First-principles data

Within r²SCAN+rVV10, a (11-20) slab of PbRaTeO6 (#149) (film thickness 8.3 Å) (remark: doubtful: the cell isn't fully relaxed) is found to have a surface formation energy of 1.10 J/m².
Within r²SCAN+D3(BJ), Sn2Pd10TeSe3 (#38) is found to have a mean Se–neighbor distance (4 nearest neighbors) of 2.500 Å.
Within PET-MAD-S 1.6 (machine-learned potential), a neutral Au vacancy (site 3 of 7) in Pd3Au13 (Amm2) (32-atom cell, Pd-rich) is found to have a formation energy of 0.81 eV.
Within r2SCAN meta-GGA, the point defect As(Ge) (next to 1 Ga and 2 Ge) in Ga2Ca3Ge4 (#12) (substituted fraction x = 1/12) is found to have a mean density of states in a window of roughly ±0.4 eV centred on EF of 0.225 states/eV per atom.
A thin film exposing the (100) face of NiCaCN (approximately 9 Å thick, indexed in the ordered unit cell, with Pb on the outermost Ca sites) was studied in rev-vdW-DF2 (remark: doubtful), where its mean density of states in a window of roughly ±0.2 eV centred on EF equals 0.296 states/eV per atom.
Within DFT (PBEsol), a (110) slab of Au5Hf3 (#123) (film thickness 9.9 Å) is found to have a surface formation energy of 1.42 J/m².
The point defect Ca(K) in AuK2Br4 (#123) (substituted fraction x = 1/8) was studied in r2SCAN meta-GGA, where its ΔE_sub equals -1.60 eV.
Within r2SCAN meta-GGA, the (110) surface of Hf4TiN5 (I4/m) (10.0 Å film) is found to have a mean NN distance of 2.145 Å, a film thickness measured between the outermost atomic centers of 8.935 Å and a shortest interatomic distance d_min of 2.080 Å.
A neutral Ni vacancy in Ba4Ni (Fdd2) (30-atom cell, Ni-rich) was studied in DFT (PBEsol), where its formation energy equals -0.04 eV.
Within HISS+SOC, a (001) slab of Pd4W (#87) (film thickness 3.8 Å) is found to have a vacuum work function of 4.88 eV.
Ta3VPt8Ni4 (I222) was studied in DFT (PBEsol), where its enthalpy of formation equals -0.57 eV atom⁻¹.
paramontroseite VO2 was studied in WC, where its magnetization M equals 0.33 μ_B/atom.